Calculated properties

SrLa5Zn6 (Cmmm) by r2SCAN → La 5d electron count per atom (filled states) 2.7, La 5d-band center vs. EF (occupied states) -1.58 eV, La 4f electron count per atom (filled states) 0.2, La 4f-band center vs. EF (occupied states) -0.92 eV, Zn 3d electron count per atom (filled states) 9.9, Zn 3d-band center vs. EF (occupied states) -7.21 eV
Nb2V4Zn3C3 (C2/c) by r2SCAN → Nb 4d projected DOS at the Fermi level (states/eV per Nb atom) 0.60, V 3d projected DOS at the Fermi level (states/eV per V atom) 0.80, Zn 3d projected DOS at the Fermi level (states/eV per Zn atom) 0.014, C 2p projected DOS at the Fermi level (states/eV per C atom) 0.041